Simulation summary

BPSi2 (space group I-42d), (101) face, outermost layer P, subsurface Si, from the bulk band edges / HSE06 / conduction band minimum below the vacuum level: 4.83 eV
pyrite-type MgSe2 (space group Pa-3), chlorine-on-selenium substitution (ClSe) / r²SCAN with HSE06 band edges (remark: further charges may be stable) / (0/-1) level relative to the valence band maximum: 1.38 eV / (0/-1) level's depth below the conduction band minimum: 1.26 eV